methyl-terminated OSG (SiCOH) with Me/Si ≈ 0.67 (Si27C18O45H54 cell), one Xe atom, at the bottleneck of one simulation cell, centered 1.8 Å from the nearest atom of the unperturbed glass, shortest guest–host contact Xe···H 2.89 Å
functional: transition-state theory on r2SCAN+rVV10
remark: not checked against measurements; the glass is a bond-switching model; the top is approximate, as no saddle converged; uncertain by an order of magnitude or more; a real film may be far more permeable
log10 of that cell's dilute-gas permeability in mol/(m s Pa) at 25 °C: -21.3
log10 of that cell's dilute-gas permeability in mol/(m s Pa) at 200 °C: -18.6
log10 of that cell's dilute-gas permeability in mol/(m s Pa) at 400 °C: -17.2

densified amorphous SiO2, one NO molecule, at one cell's bottleneck, in a ring of 8 Si and 8 O atoms, centred 2.05 Å from the nearest atom of the undisturbed glass, closest contact O to O 2.46 Å
functional: transition-state theory on r2SCAN+rVV10
remark: not checked against measurements; the glass is a bond-switching model; the search can miss sites where the gas takes an electron or reacts; uncertain by an order of magnitude or more; a real film may be far more permeable
log10 of that cell's dilute-gas permeability in mol/(m s Pa) at 25 °C: -43.0
log10 of that cell's dilute-gas permeability in mol/(m s Pa) at 200 °C: -32.9
log10 of that cell's dilute-gas permeability in mol/(m s Pa) at 400 °C: -27.8
log10 of that cell's dilute-gas permeability in mol/(m s Pa) at 900 °C: -22.5

a-SiOC (9 at.% C, H-free, Si42C10O64 supercell), one Ar atom
functional: transition-state theory on r2SCAN on r2SCAN+rVV10 geometries
remark: not checked against measurements; the glass is a bond-switching model; uncertain by an order of magnitude or more; a real film may be far more permeable; in some cells the top is approximate, as no saddle converged
base-10 logarithm of the dilute-gas permeability P in mol/(m s Pa) at 200 °C, median across 5 cells: -26.2
base-10 logarithm of the dilute-gas permeability P in mol/(m s Pa) at 400 °C, median across 5 cells: -22.6
base-10 logarithm of the dilute-gas permeability P in mol/(m s Pa) at 900 °C, median across 5 cells: -18.9

amorphous SiO2 containing one OH for every six silicon atoms (simulated as Si36O75H6), one HCl molecule
functional: transition-state theory on r2SCAN on r2SCAN+rVV10 geometries
remark: not checked against measurements; the glass is a bond-switching model; uncertain by an order of magnitude or more; a real film may be far more permeable; in some cells the top is approximate, as no saddle converged, or a lower path may be missing
base-10 logarithm of the dilute-gas permeability P in mol/(m s Pa) at 200 °C, median across 5 cells: -26.4
base-10 logarithm of the dilute-gas permeability P in mol/(m s Pa) at 400 °C, median across 5 cells: -23.0

Si32C16O48H32 supercell representing OSG (SiCOH) with one CH2 bridge per three oxygen bridges, one Xe atom
functional: transition-state theory on PBE0-D3(BJ) on r2SCAN+rVV10 geometries
remark: not checked against measurements; the glass is a bond-switching model; uncertain by an order of magnitude or more; a real film may be far more permeable
base-10 logarithm of the dilute-gas permeability P in mol/(m s Pa) at 200 °C, median across 5 cells: -28.9
base-10 logarithm of the dilute-gas permeability P in mol/(m s Pa) at 400 °C, median across 5 cells: -24.5